Simulation summary

Compound, Symmetry, Functional, Cell volume per atom [A^3/atom]
K5Ba5Cu12Te20, P4mm, r²SCAN, 28.8
6H hexagonal perovskite barium germanate, -, r²SCAN, 12.4